First-principles data

HSE06 with spin-orbit coupling where it matters, at 300 K predicts that Nd2Ge3O9 in P-1 (carriers: electrons) (remark: without spin-orbit coupling) has a density-of-states mass of the electrons in HSE06 of 0.42 mₑ.

r²SCAN gives the (001) face of TaSiP in P4/nmm, No. 129 a surface energy of 1.2 J/m².